Computed values

Task: estimate the ωB97X-D3(BJ) result for the vapor-phase conversion of B(CH3)3 and SiH2Cl2 into BCl(CH3)2 and SiH2ClCH3 by exchange of ligands.
Answer: entropy of activation at 298 K with respect to the free reactants (singlet channel, 1 bar standard state) -193.9 J/(mol K) and ZPE(TS) − ΣZPE(isolated reactants) for the singlet path 12.9 kJ mol⁻¹

Task: estimate the ωB97M-V//ωB97X-D3(BJ) result for the gas-phase dissociative ionization e⁻ + SiMe3(O2CH) → SiMe2(O2CH) + CH3⁺ + 2 e⁻ (remark: not checked against measurements).
Answer: reaction threshold energy from thermochemistry at 0 K 13.70 eV

Task: estimate the LDA result for wz-AlN with Y on 25% of all cation sites, ordered into alternate cation layers along c (unstrained Al36Y12N48 supercell).
Answer: static dielectric constant in the c-plane, strain-clamped 10.53 and static dielectric constant parallel to c at constant strain, ε∥^S 11.01

Q: What does r²SCAN give for Ir on Ta's site in amorphous TaN (mean over sites) (remark: not checked against measurements; a learned potential made the glass; some hops don't start from their lowest state; some hops differ from the host atom's; only 2 sites gave a value; sites were chosen for an easy hop of the host's atom)?
A: The energy gained on bringing a Ta vacancy from far away to a neighbouring site is -0.52 eV and the relative activation energy for vacancy hopping vs Ta (barrier difference less binding) is -0.42 eV.

Task: estimate the r²SCAN result for a Ga atom (bonded to 4 O; to 6 O without the defect; 2.14 Å from the defect) at an O vacancy holding one H (charge +1; as H on metal; the missing O was bonded to 2 In, 1 Ga and 1 Zn; nearest metals In at 2.1 Å, Ga at 2.1 Å, In at 2.2 Å, Zn at 2.4 Å and Zn at 3.4 Å) in non-crystalline In–Ga–Zn oxide with [In]:[Ga]:[Zn] = 4:1:1 (remark: such values missed their lab check; a learned potential made the glass).
Answer: ⁷¹Ga NMR quadrupolar coupling parameter C_Q -25.4 MHz and quadrupolar asymmetry 0.45

Q: What does r²SCAN on HSE06 geometries give for Va(Ga)-Va(P) in zinc blende GaP (charge +1, spin 1/2, about Cs symmetry, nucleus: P with 3 Ga at 2.31 to 2.34 Å, 3.6 Å from the atom with the most spin, mean of 2 alike)?
A: The net spin within the atom's Voronoi cell is 0.064 electrons.

Task: estimate the LAK on r²SCAN geometries result for an In atom (bonded to 5 O; 3.31 Å from the defect) at an O vacancy (charge +2; the missing O was bonded to 3 In and 1 Ga; nearest metals Ga at 2.1 Å, In at 2.4 Å, In at 2.6 Å, Ga at 3.2 Å and In at 3.3 Å) in amorphous ternary oxide containing indium and gallium in a mole ratio of 2 to 1 (remark: such values missed their lab check, which had only other elements; a learned potential made the glass).
Answer: ¹¹⁵In NMR quadrupolar coupling parameter C_Q -293 MHz

Q: What does r²SCAN+rVV10 on r²SCAN geometries give for decohesion between adjacent (100) planes in Al3Ta (I4/mmm, tetragonal) (D022 structure, cut between atomic planes 1.92 Å apart, with Ta and Al outermost on both sides) (remark: not checked against measurements)?
A: The relaxed W_sep (1×1 cell, total for the two surfaces) is 4.70 J/m2, the rigid W_sep (both faces together, unrelaxed) is 4.81 J/m2 and the peak cohesive stress in unrelaxed cleavage, approximated by the stress at r2SCAN's peak-stress opening is 32.7 GPa.

Q: What does scalar-relativistic r²SCAN give for an isolated neutral Sc–Ir atom pair (collision: head-on, energy: CM frame, electronic state: lowest found) (remark: not checked against measurements)?
A: The r_min at 300 eV is 0.845 Å, the r_min at 1000 eV is 0.628 Å and the r_min at 3000 eV is 0.4472 Å.

Task: estimate the r²SCAN + SOC + Boltzmann transport with a constant mean free path result for Ga3Hf2 (Fdd2, orthorhombic) (structure optimized with r2SCAN, axes chosen so that b > a > c) (remark: the same calculation in r2SCAN missed its lab check).
Answer: single-band carrier concentration at 295 K from the absolute value of the mean RH 1.53 ×10²² cm⁻³ and Hall mobility per nm of mean free path at 295 K 2.16 cm²/(V s)

Q: What does transition-state theory on PBE0-D3(BJ) with Lindemann falloff give for the gas-phase reaction (CH3)3CNH2 → CH3C(CH2)CH3 + NH3 (remark: the same calculation in ωB97M-V missed its lab check on main-group rates)?
A: The log₁₀ of the unimolecular rate constant k_uni (s⁻¹) at 300 °C in 100 Pa of N2 is -12.2.

Task: estimate the r²SCAN+rVV10 result for a C atom (bonded to 3 H and C; C-C 1.53 Å; one of 2 alike) of intact adsorbed GaEt3 on clean (110) surface of RuAl (surface coverage 1.00 nm⁻²) (remark: partly dissociated, with a bond stretched by over 18%; at best metastable, as a reacted form is lower).
Answer: C-H bond length (min) 1.09 Å, length of the longest carbon–hydrogen bond 1.10 Å and height along the surface normal, measured from the adsorbate-free slab's topmost heavy atom 3.4 Å

Task: estimate the transition-state theory on optB88-vdW//r²SCAN+rVV10 result for the reaction WF6 → WF5* + F* at a full inhibitor layer of acetic acid (bound by AcOH → C2H3O2* + ½ H2; 5.6 per nm²) on bare TiN(100) slab (10 Pa gas pressure, 1.78 nm² cell) (remark: not checked against measurements; from a constrained structure, not a true saddle; its electronic state is in doubt; other bonds change too; the adsorbed precursor is ionized, so this holds only at about one per cell; the inhibitors move aside, over an unknown barrier; with estimated vibrations).
Answer: Arrhenius activation energy of the reaction from the adsorbed state at 400 °C 0.89 eV, log10 of the forward rate constant from the adsorbed state (s⁻¹) at 400 °C 4.2 and log₁₀ of the forward reaction rate per surface site (s⁻¹) at 400 °C, back reaction ignored -0.6

Q: What does LAK on r²SCAN geometries give for a Ga atom (neighbours O at 1.90, 1.91, 1.95 and 1.97 Å; H at 1.67 Å; nearest metal Zn at 2.88 Å; 1.67 Å from the defect) at interstitial H (charge -1; as H on metal; nearest metals Ga at 1.7 Å, Zn at 1.7 Å, In at 3.0 Å, Ga at 3.0 Å and In at 3.2 Å) in non-crystalline In–Ga–Zn oxide with [In]:[Ga]:[Zn] = 2:2:1 (remark: such values missed their lab check; a learned potential made the glass; usually not the lowest form at this charge; includes a lasting rearrangement of the glass; the sign means little, as η is near 1)?
A: The ⁷¹Ga NMR quadrupolar coupling parameter C_Q is -14.0 MHz and the quadrupolar asymmetry is 0.98.

Q: What does ωB97X-D3(BJ) give for gaseous Cu(SiH3)(acac) (acac: acetylacetonate)?
A: The molecular dipole moment is 3.53 D.

Task: estimate the ωB97M-V with measured sublimation enthalpies and rev-vdW-DF2's formation energy of the solid result for the reaction [RuF5]2(g) + 11/2 SiH4(g) → Ru2Si3(s) + 5/2 SiF4(g) + 11 H2(g) (remark: this method missed its lab check).
Answer: heat of reaction at 298 K (ΔH) -26.57 eV

Task: estimate the transition-state theory on optB88-vdW//r²SCAN+rVV10 result for pentakis(dimethylamido)tantalum adsorbed on a full inhibitor layer of acetylacetone (enol) (bound by Hacac → C5H7O2* + ½ H2; 2.7 per nm²), less one molecule per cell, on clean (110) facet of W (10 Pa gas pressure, 1.48 nm² cell) (remark: not checked against measurements; with estimated vibrations).
Answer: log10 of the equilibrium fractional coverage by the intact molecule at 250 °C, ignoring reactions -5.2

Task: estimate the rev-vdW-DF2 on r²SCAN+rVV10 geometries result for one Ar atom in amorphous GeS2 network (one amorphous cell, at the diffusion path's bottleneck, nearest atom 2.17 Å from its center in the gas-free matrix, minimum penetrant–matrix distance Ar–S 3.23 Å) (remark: not checked against measurements; a learned potential made the glass; the top is approximate, as no saddle converged).
Answer: Ea for permeation (highest transition state on the easiest route through the glass vs. the free gas) 0.60 eV and ETS − E_min for diffusion (TS: highest point of the easiest path through the glass, min: lowest-energy site) 0.65 eV

Q: What does rev-vdW-DF2//r²SCAN+rVV10 give for CH4/anatase-TiO2(101), clean surface (molecularly adsorbed at 0.86 per nm²)?
A: The E_ads (negative for stable adsorption) is -0.19 eV.

Task: estimate the ωB97M-V without VV10//ωB97X-D3(BJ) result for gaseous GaHI (name: hydridoiodogallium).
Answer: molecular dipole moment 1.69 D

Q: What does LDA on r²SCAN+rVV10 geometries give for scandium replacing aluminum paired with a vacancy of nitrogen at the 180-degree domain wall on (21-30) in wurtzite AlN (IDB*, kink density 1 per 2.5 cells, wall displacement via kink migration, defect charge state q = +1, located at (0.333, 0.667, 0) and (0.333, 0.667, 0.5) in the non-polar reference (parent) cell, wall coverage one per 82 Å²) (remark: not checked against measurements; uncorrected for its images' field, which can attract the wall)?
A: The defect binding energy at the domain wall, where positive values favor binding is 0.256 eV and the abs(ΔE) between the two domains is 0.189 eV.

Task: estimate the transition-state theory on CCSD(T)//PBE0-D3(BJ) result for the gas-phase reaction Mg(NMe2)2 → MgH(NMe2) + MeN=CH2 (remark: not checked against measurements; the saddle lies below the separated products).
Answer: log10 of the HPL rate constant k∞ in s⁻¹ at 200 °C -0.3, log10 of the HPL rate constant k∞ in s⁻¹ at 300 °C 2.2 and log10 of the HPL rate constant k∞ in s⁻¹ at 400 °C 3.9

Task: estimate the HSE06 result for wurtzite ZnO containing 50 at.% magnesium relative to total cations (0 GPa, Zn24Mg24O48 quasirandom supercell, single configuration, one polar domain) (remark: not checked against measurements).
Answer: elastic constant C11 208 GPa, elastic constant C12 111 GPa, elastic constant C13 98 GPa, elastic constant C33 185 GPa and elastic constant C44 50 GPa

Task: estimate the PBEsol ΔSCF on r²SCAN+rVV10 geometries result for a surface O atom (bonded to Si, and to W of the adsorbate; 0.5 Å below the adsorbate-free surface's top heavy atom) beside reacted WF6 (split into F5W (on O) and F (on Si)) on am-SiO2 with a surface OH concentration of 4.1 per nm² (surface coverage 0.69 nm⁻²) (remark: its lab check passed, but had no case like this; one small patch, and a learned potential made the glass; the surface is metastable, as it has a lower form; other products may be lower).
Answer: EB(O 1s) (adsorbate-free surface E_vac = 0, calibrated to one experimental line) 538.66 eV and ΔBE(O 1s) vs. the substrate peak 0.50 eV

Q: What does transition-state theory on r²SCAN+rVV10 give for the reaction C2H5S* + H2 → C2H6S + H* at a full inhibitor layer of diethyl sulfide (bound by Et2S → C2H5S* + C2H5*; 2.6 per nm²) on bare Mo(110) (1.54 nm² cell, gas at 10 Pa) (remark: this method missed its lab check on layers' densities and losses; the reference surface relaxed to a lower form; the saddle may be that of another motion)?
A: The Arrhenius activation energy of the reaction from the adsorbed state at 250 °C is 0.52 eV, the log10(A / s⁻¹) for the reaction from the adsorbed state at 250 °C is 10.3, the log10 of the forward rate constant from the adsorbed state (s⁻¹) at 250 °C is 5.3, the log10(k_−1/s⁻¹) for the reverse step at 250 °C is 12.9 and the log10 of the reaction probability at 250 °C is -16.4.

Q: What does r²SCAN give for Ti on Ga's site in β-Ga2O3 (C2/m) (octahedral Ga site, charge +1)?
A: The separation between the titanium atom and each of its 2 nearest oxygen atoms is 1.89 Å, the Ti–O bond-stretching force constant (2 nearest O neighbours) is 10.3 eV/Å², the d(Ti–O) for the 3rd nearest O atom is 1.93 Å, the Ti–O bond-stretching force constant k (3rd closest O atom) is 7.3 eV/Å², the d(Ti–O) for the 4th nearest O atom is 2.02 Å and the Ti–O stretching force constant for the 4th nearest O atom is 3.8 eV/Å².

Q: What does DD-PBE0 give for a hole-induced peroxide defect in amorphous InGaZnO4 (self-trapped holes, net charge +2) (in a few-Å radius around an O site at the VB edge, original nearest neighbors Ga 1.79 Å, Zn 1.90 Å, Zn 2.05 Å) (remark: a learned potential made the glass; not checked against measurements, and a related check on crystals missed; a single hole may be bound too weakly; one site in one model)?
A: The effective U parameter (correlation energy) is -0.29 eV.

Q: What does r²SCAN+rVV10 give for a surface Al atom (bonded to 6 Ni and 2 Al, and to O of the adsorbate; 0.2 Å above the adsorbate-free surface's top heavy atom) beside intact adsorbed acetic acid on clean (110) surface of NiAl (surface coverage 1.08 nm⁻²) (remark: at best metastable, as a reacted form is lower)?
A: The Al-Ni bond length (min) is 2.51 Å, the length of the longest aluminum–nickel bond is 2.70 Å, the shortest Al-Al bond distance is 2.87 Å, the longest Al–Al bond is 2.89 Å and the bond length between surface Al and adsorbate O is 1.93 Å.

Task: estimate the HSE06 result for O-vacancy defect near the interface of an amorphous SiO2 film on amorphous InGaZnO4 (model #2) (4.2 Å deep in the a-InGaZnO4 layer measured from interface 1, bonded to 3 Ga) (remark: one site in one model; one charge is only metastable; the glass itself may hold the carrier; includes a wider rearrangement of the stack; not converged with the cell's size; a lower structure may be missing; this method missed its lab check; includes rebonding).
Answer: ΔQ (+2/0) 28.2 amu^½ Å

Task: estimate the transition-state theory on optB88-vdW//r²SCAN+rVV10 result for PH3 adsorbed on bare Si(100) in the p(2×2) buckled-dimer reconstruction (10 Pa gas pressure, 1.18 nm² cell) (remark: not checked against measurements).
Answer: log10 of the equilibrium fractional coverage by the intact molecule at 250 °C, ignoring reactions -1.2

Task: estimate the r²SCAN+rVV10 result for a free-standing (-111) film of 5 cation layers cut from monoclinic (P21/c) HfO2 (with 6 H2O taken up on each face per 44 Å² cell) (remark: not checked against measurements; some molecules are loosely bound and turn easily; sensitive to the arrangement of H; the k-mesh can miss a band edge).
Answer: electron affinity from the bulk CBM, averaged over both surfaces 1.17 eV

Q: What does GGA-PBEsol give for graphene with an adsorbed Ti_4 cluster (most stable configuration found, no reaction with the surface) (remark: the same calculation in r2SCAN+rVV10 missed its lab check)?
A: The Eb/n relative to isolated adatoms (positive = attractive) is 1.64 eV, the E_detach (one atom to an isolated adatom) is 2.04 eV, the formation energy per metal atom (reference: bulk metal) is 2.09 eV, the Eb = (E_slab + n E_atom − E_cluster/slab)/n is 3.74 eV and the fragmentation energy into adsorbed clusters of 2 and 2 atoms is 2.38 eV.